r2SCAN with HSE06 band edges gives Tb on Ti's site in TiO2-B (site 4i at 0.1 0 0.21) (remark: 4f levels left out) a transition level above valence band (+3/-1) of 1.05 eV and a transition level below conduction band (+3/-1) of 3.33 eV.
r2SCAN predicts that the point defect O$_{i}$ in orthorhombic HfO$_{2}$ (hafnia) (space group Pca2$_{1}$) (remark: the host may rearrange around O_i(+2)) has a transition level above valence band (+2/0) of 0.09 eV.